Computed values

We ran r²SCAN on AgAsS(010) surface (space group Pnma) (terminated by a half-occupied layer of AgAsS, with AgAsS beneath) and found that its calculated surface bandgap E_g is 0.00 eV.

We ran HSE on sulfur-site arsenic in strontium disulfide (space group I4/mcm) and found that its (0/-) charge transition level above the VBM is 0.80 eV and its (0/-) charge transition level below the CBM is 1.55 eV.

When S on O's site next to interstitial O in monoclinic HfO2 (space group P21/c) is calculated with HSE (remark: S_O–O_i(+2) has rearranged away from the named sites; S_O–O_i(0) has rearranged away from the named sites), the (2+/0) charge transition level above the VBM is 2.92 eV and the (2+/0) charge transition level below the CBM is 2.77 eV.

When PZT 75/25(010) surface (space group Pm) (terminated by a half-occupied layer of O, with PbTiO beneath and, on the other side, terminated by a half-occupied layer of O, with PbZrO beneath) is calculated with r²SCAN, the surface energy averaged over both terminations is 1.09 J/m2, the height of occupied surface states above the valence-band maximum (VBM) is 0.39 eV and the mean tensile surface stress averaged over in-plane directions is 0.1 N/m.

When Cl on O's site in C9H6CrO3 (space group P21/m) (site 4f at 0.43 0.06 0.28) is calculated with r2SCAN+rVV10 with HSE06 band edges, the number of unpaired electrons per defect of charge +1 is 0.00, the number of unpaired electrons per defect of charge 0 is 1 and the number of unpaired electrons per defect of charge -1 is 0.00.

We ran r2SCAN with HSE06 band edges on CaCuN (space group P4₂/mmc) and found that its p-type pinning level above the valence band edge is -0.69 eV and its n-type Fermi-level limit below the conduction band edge is -0.80 eV.

When germanium on the hafnium site in Hf₃GeO₈ (space group P4̄3m) is calculated with HSE, the (2+/0) charge transition level above the VBM is 0.79 eV, the (2+/0) charge transition level below the CBM is 5.31 eV, the (0/2-) charge transition level above the VBM is 3.92 eV and the (0/2-) charge transition level below the CBM is 2.18 eV.

When Be on B's site in BaBi2B4O10 (space group P21/c) (site 4e at 0.2 0.13 0.66) is calculated with r2SCAN with HSE06 band edges (remark: further charges may be stable), the ZPL (e⁻ capture at q = 0) is 3.47 eV, the relaxation energy for electron capture in charge state 0 is 1.22 eV, the average phonon energy for electron capture in charge state 0 is 87 meV, the classical barrier for electron capture by multiphonon emission at a center of charge 0 is 1.03 eV, the peak emission energy E_em for electron capture at charge 0 (if radiative) is 2.24 eV and the PL band width W(300 K) for electron capture by the 0 state is 0.80 eV.